Calculated properties

compound	system	method	remark	transition level above valence band (+1/0) [eV]	transition level below conduction band (+1/0) [eV]
m-HfO2	H–H defect pair (H_i–H_i), N↑ − N↓ equivalent to 1 μB at q = +1 and 0 μB at q = 0, higher-lying local minimum at q = +1	r²SCAN	one charge is never the lowest (negative U); this method missed its lab check	0.71	3.87